Simulation summary

We ran ωB97M-V//ωB97X-D3(BJ) on the gas-phase ion-pair formation e⁻ + Se(OH)(OiPr) → Se(OH)⁻ + OiPr⁺ (rearranged) + e⁻ (remark: not checked against measurements) and found that its thermochemical threshold energy at 0 K is 6.31 eV.
When dissociative ionization of gaseous BH(NH2)2 into B(NH2)2 + H⁺ + 2 e⁻ by electron impact is calculated with B2GP-PLYP-D3(BJ)//ωB97X-D3(BJ) (remark: not checked against measurements), the thermochemical threshold energy at 0 K is 18.07 eV.
When the gas-phase dissociative ionization e⁻ + nPrCOOH → nPr⁺ (rearranged) + HOCO + 2 e⁻ (parent molecule: butyric acid) is calculated with ωB97M-V//ωB97X-D3(BJ), the thermochemical threshold energy at 0 K is 11.14 eV.
We ran ωB97M-V//ωB97X-D3(BJ) on the gas-phase electron-impact dissociative ionization GeOBr2 + e⁻ → GeOBr⁺ (rearranged) + Br + 2e⁻ (remark: not checked against measurements; unsure, as CCSD(T) disagrees) and found that its thermochemical threshold energy at 0 K is 11.32 eV.